Computed values

## Mn₆FeCu (space group Pm-3, #200)
PET-OMat-S (machine-learned potential) results
Voigt–Reuss–Hill shear modulus: 87.16 GPa
VRH Young's modulus: 210.2 GPa
C11: 285.5 GPa
C12: 35.70 GPa
C44: 68.28 GPa
Poisson's ratio from the Hill-averaged bulk and shear moduli: 0.206

## LiFeHf₂O₆ (space group R3, #146)
r2SCAN+rVV10 results
net spin moment: 0.50 Bohr magnetons per atom